compound & case & theory & remark & result \\
\hline
amorphous indium gallium zinc oxide with an atomic ratio of In:Ga:Zn = 4:1:1 & In atom (with a share of the trapped electrons; neighbours O at 2.10, 2.16, 2.21 and 2.27 Å; nearest metal Ga at 2.73 Å; 1.8 Å from the defect) at an O vacancy (charge 0; the missing O was bonded to 2 In and 1 Ga; nearest metals Ga at 1.6 Å, In at 1.8 Å, In at 2.5 Å, In at 3.3 Å and In at 3.5 Å) & LAK ΔSCF on r2SCAN geometries & not checked against measurements; a learned potential made the glass & In 3d core-level binding energy shift relative to the In average in the defect-free film -0.22 eV \\
amorphous indium-gallium oxide (2:1 In:Ga) & O atom (bonded to 2 In and 1 Ga at 1.88 to 2.12 Å), quenched structure 4, no defects & LAK on r2SCAN geometries & such values missed their lab check; a learned potential made the glass & ¹⁷O C_Q 3.30 MHz \\
isolated slab with 6 metal-atom layers built from bulk P21/c ZrO$_{2}$ in the (-111) orientation & with 2 H2O taken up on each face, doped with 1 Al for Zr and 1 interstitial H per 44 Å² cell, dopants in the second cation layer & PBEsol on r2SCAN+rVV10 geometries & not checked against measurements; sensitive to the arrangement of H & change in the vacuum level difference across the slab relative to the undoped slab (surface closer to the dopants minus surface farther away) -0.11 eV \\
amorphous indium gallium zinc oxide with an atomic ratio of In:Ga:Zn = 1:3:6 & O atom (neighbours Ga at 1.86 Å (which has 4 O), Ga at 1.90 Å (4 O), Zn at 2.05 Å (4 O), Zn at 2.10 Å (4 O)), quenched structure 8, no defects & r2SCAN & not checked against measurements; a learned potential made the glass & initial-state O 1s core-level shift (CLS) from the mean O binding energy in the defect-free film 1.15 eV \\